Simulation summary

Compound; Symmetry; System; lab value; Functional; Result
NbRh; P21/m; (010) surface, 11.4 Å film; bulk NbRh (L1_0, P4/mmm): band gap 0 eV (a metal, no gap); DFT-LDA; theoretical E_gap 0.00 eV
Au5Sn2Sb2; C2/m; (010) surface, 6.7 Å film; -; hybrid DFT (HSE06); D(E) averaged from about 0.2 eV below to about 0.2 eV above EF 0.385 states/eV per atom
TiSn2PtS8; P2/m; neutral S-on-Sn antisite (site 1 of 2), 24-atom cell, from the pure elements; -; rVV10; ΔEf 2.58 eV
LuNiAl2; Cmcm; -; -; MACE-MPA-0 (machine-learned potential); heat of formation -0.66 eV atom⁻¹